rhombohedral Nb2S2Se4Ti [No. 160] / r2SCAN+rVV10 / electronic DOS at the Fermi energy 0.32 per eV per atom